Computed values

Q: What does HISS give for Br3 Rh1 (C2/m) (remark: doubtful)?
A: The m_h* (harmonic average over directions) is 2.272 m₀.

Q: What does r2SCAN meta-GGA give for Lu3InS6 (R-3)?
A: The m_h* (harmonic average over directions) is 2.244 m₀.

Task: estimate the vdW-DF3-opt2 result for Ca1 O6 Sr5 (C2/m).
Answer: m_h* (harmonic average over directions) 0.844 m₀

Q: What does DFT (PBEsol) give for Al1 Ga6 In5 O18 (P1) (remark: doubtful)?
A: The m_h* (harmonic average over directions) is 5.814 m₀.

Q: What does optB88-vdW give for a freestanding sheet of Br2 C1 Y2 (R3̄m) (1L)?
A: The m_h* (harmonic average over directions) is 0.714 m₀.

Task: estimate the TM result for O6 Sc1 Ta1 Zr1 (P4₂nm).
Answer: m_h* (harmonic average over directions) 2.052 m₀

Q: What does DFT (PBEsol) give for Cu2 Li1 S2 Se2 Ta1 (P2) (remark: doubtful)?
A: The m_h* (harmonic average over directions) is 0.745 m₀.

Task: estimate the DFT-LDA result for a freestanding sheet of Bi1 Si1 Te3 (R3̄) (2 ML).
Answer: m_h* (harmonic average over directions) 0.608 m₀

Q: What does r2SCAN meta-GGA give for Ba1 Bi1 H1 Mg1 (P3m1)?
A: The m_h* (harmonic average over directions) is 0.608 m₀.

Q: What does DFT (PBEsol) give for ordered Cd₂Zr₀.₇₅Ti₀.₂₅O₄ (P2)?
A: The m_h* (harmonic average over directions) is 1.667 m₀, the median optical transition energy is 6.526 eV and the mixing enthalpy with respect to P4322 Cd₂TiO₄ and P4322 Cd₂ZrO₄ is 3.259 meV/atom.

Q: What does r2SCAN meta-GGA give for Ca8As4BrClI2 (P2/m)?
A: The m_h* (harmonic average over directions) is 0.653 m₀ and the mixing enthalpy with respect to R3̄m Ca₄As₂BrI and R3̄m Ca₄As₂ClI is 1.314 meV/atom.

Task: estimate the MS2 result for Sr4SnO6 (R-3c) (remark: doubtful).
Answer: m_h* (harmonic average over directions) 6.837 m₀

Task: estimate the mTASK result for Cl1 La1 O2 Pb1 (P2₁/m).
Answer: m_h* (harmonic average over directions) 1.828 m₀

Task: estimate the DFT (PBEsol) result for Ir1 Na1 S2 (P3̄m1).
Answer: m_h* (harmonic average over directions) 0.888 m₀, VRH shear modulus G 40.26 GPa, modulus of elasticity (Hill average) 103.1 GPa, elastic stiffness c11 178.1 GPa and elastic stiffness c12 62.00 GPa

Task: estimate the DFT-LDA result for Be6 S5 Se1 (P31m).
Answer: m_h* (harmonic average over directions) 0.732 m₀ and mixing enthalpy with respect to P3̄m1 BeSe and P3̄m1 BeS 2.603 meV/atom

Task: estimate the DFT (PBEsol) result for ordered AlP₀.₂₅As₀.₇₅ (P3m1).
Answer: m_h* (harmonic average over directions) 0.315 m₀, VRH shear modulus G 39.49 GPa, modulus of elasticity (Hill average) 100.9 GPa, elastic stiffness c11 134.1 GPa and elastic stiffness c12 52.88 GPa

Task: estimate the rev-vdW-DF2 result for As1 Sb1 Se4 (Cm).
Answer: m_h* (harmonic average over directions) 0.185 m₀ and mixing enthalpy with respect to C2/m AsSe₂ and C2/m SbSe₂ 8.692 meV/atom

Q: What does optPBE-vdW give for ordered MgZr₀.₂₅Ti₀.₇₅O₃ (P1̄)?
A: The m_h* (harmonic average over directions) is 0.794 m₀.

Task: estimate the r2SCAN meta-GGA result for Cd1 Ga4 P4 S1 (Cm).
Answer: m_h* (harmonic average over directions) 0.263 m₀

Q: What does LDA (VWN) give for SrPb2Te2Se (Immm)?
A: The m_h* (harmonic average over directions) is 0.182 m₀.

Q: What does DFT (PBEsol) give for ordered YAgTe₁.₅S₀.₅ (Cm)?
A: The m_h* (harmonic average over directions) is 0.322 m₀, the VRH shear modulus G is 24.16 GPa, the modulus of elasticity (Hill average) is 62.68 GPa, the maximum zone-centre phonon frequency ω_max of the modelled cell is 270.7 cm-1, the mixing enthalpy with respect to P4̄21m YAgS₂ and P4̄21m YAgTe₂ is 14.29 meV/atom and the ν_H is 0.297.

Q: What does DFT (PBEsol) give for Cs8K2Cu2O4TeS (I4/mmm) (remark: doubtful)?
A: The m_h* (harmonic average over directions) is 1.976 m₀.

Task: estimate the HISS result for Na5 O4 P1 Te1 (P4/nmm) (remark: doubtful).
Answer: m_h* (harmonic average over directions) 1.537 m₀

Task: estimate the r2SCAN+D3(BJ) result for Bi1 Cd1 Cl1 S2 (C2/m).
Answer: m_h* (harmonic average over directions) 0.935 m₀

Task: estimate the DFT (PBEsol) result for post-perovskite CaSnO₃ (remark: doubtful).
Answer: m_h* (harmonic average over directions) 1.201 m₀

Q: What does r2SCAN+D3(BJ) give for O2 Sr1 Tl2 (R3̄m)?
A: The m_h* (harmonic average over directions) is 0.688 m₀.

Task: estimate the PBEsol+SOC result for Nb1 O5 Ta1 (Cm).
Answer: m_h* (harmonic average over directions) 1.218 m₀

Task: estimate the DFT (PBEsol) result for Ba1 Pb4 S3 Te2 (Imm2).
Answer: m_h* (harmonic average over directions) 0.152 m₀

Task: estimate the SCAN+rVV10 result for In2Al6AsPSb6 (Cm).
Answer: m_h* (harmonic average over directions) 0.134 m₀

Q: What does DFT-LDA give for Br1 I1 Nb1 Se2 (P1̄) (remark: doubtful)?
A: The m_h* (harmonic average over directions) is 1.420 m₀.

Q: What does rVV10 give for a freestanding sheet of Pt1 Se8 Sn2 Zr1 (C2) (1L)?
A: The m_h* (harmonic average over directions) is 0.338 m₀.

Task: estimate the HSE06 hybrid DFT result for Sc2AlN3 (I4/mmm).
Answer: m_h* (harmonic average over directions) 0.351 m₀, VRH shear modulus G 174.1 GPa, modulus of elasticity (Hill average) 414.3 GPa, elastic stiffness c11 466.5 GPa, elastic stiffness c12 55.97 GPa and elastic stiffness c13 137.4 GPa